Computed values

We ran r²SCAN+rVV10 on a free-standing (100) film of 8 cation layers cut from anatase (I41/amd) TiO2 (2×1 cell, with 2 NH3 taken up on each face per 72 Å² cell) (remark: not checked against measurements; these methods wrongly put other TiO2 phases below rutile) and found that its formation energy from bulk rutile (P42/mnm) and free NH3 molecules at 0 K is 153.9 meV per cation and its bulk energy difference ΔE (parent crystal minus P42/mnm rutile) is -4.3 meV per cation.